r²SCAN gives MoCr8 (I4/mmm) an average DOS within approximately ±0.2 eV of the Fermi level of 0.612 states/eV per atom.
vdW-DF3-opt1 gives a (110) slab of Pd2 Sc1 Y1 (Fm-3m) (t_film = 4.8 Å) an average DOS within approximately ±0.2 eV of the Fermi level of 0.812 states/eV per atom.
optB88-vdW gives SrN (C2/m) an average DOS within approximately ±0.2 eV of the Fermi level of 0.517 states/eV per atom.
r²SCAN+SOC gives the (100) surface of BaPt2As2 (I4/mmm) (8.9 Å film) (remark: doubtful) an average DOS within approximately ±0.2 eV of the Fermi level of 0.303 states/eV per atom.
WC gives Ag1 Bi1 Sn2 (P2_1/m) an average DOS within approximately ±0.2 eV of the Fermi level of 0.460 states/eV per atom.
r²SCAN+D3(BJ) gives TiV4Pt5 (P4/mmm) an average DOS within approximately ±0.2 eV of the Fermi level of 0.702 states/eV per atom.
DFT-LDA gives a (100) slab of Al1 Co2 Ni1 (I-4m2) (t_film = 7.3 Å) an average DOS within approximately ±0.2 eV of the Fermi level of 1.173 states/eV per atom, a spin polarisation of the electronic states near the Fermi level of -58.07 % and a largest local spin magnetic moment μ_spin of 1.676 μ_B.
r²SCAN gives a (010) slab of Ca1 Ga1 Rh1 Y1 (Amm2) (t_film = 4.0 Å) an average DOS within approximately ±0.2 eV of the Fermi level of 0.666 states/eV per atom.
HSE12 gives a (100) slab of Fe4 Ge2 Lu1 (P4_2/mnm) (t_film = 7.0 Å) an average DOS within approximately ±0.2 eV of the Fermi level of 0.219 states/eV per atom, a spin polarisation of the electronic states near the Fermi level of 19.05 % and a largest local spin magnetic moment μ_spin of 3.102 μ_B.
GGA-PBEsol gives a (001) slab of Sn1 Ti2 (Pnma) (t_film = 8.6 Å) an average DOS within approximately ±0.2 eV of the Fermi level of 1.323 states/eV per atom.
WC predicts that Ag2 Au1 In2 Pd2 (C2/m) has an average DOS within approximately ±0.2 eV of the Fermi level of 0.330 states/eV per atom.
r²SCAN gives a (100) slab of Ba2 Pd1 Sr3 (Immm) (t_film = 11.0 Å) an average DOS within approximately ±0.2 eV of the Fermi level of 1.089 states/eV per atom.
GGA-PBEsol predicts that the (110) surface of MnCo4Al5 (P4/mmm) (4.0 Å film) has an average DOS within approximately ±0.2 eV of the Fermi level of 1.272 states/eV per atom, a spin polarisation of the electronic states near the Fermi level of -40.09 % and a largest local spin magnetic moment μ_spin of 2.920 μ_B.
r²SCAN+SOC predicts that a (10-10) slab of B2 Pt3 (R-3c) (t_film = 5.1 Å) (remark: doubtful) has an average DOS within approximately ±0.2 eV of the Fermi level of 0.276 states/eV per atom.
HISS gives Hf3ZrBi2As2 (P3m1) an average DOS within approximately ±0.2 eV of the Fermi level of 0.195 states/eV per atom.
r²SCAN predicts that a (110) slab of Al1 In1 Ti2 (P4/mmm) (t_film = 4.1 Å) has an average DOS within approximately ±0.2 eV of the Fermi level of 2.049 states/eV per atom.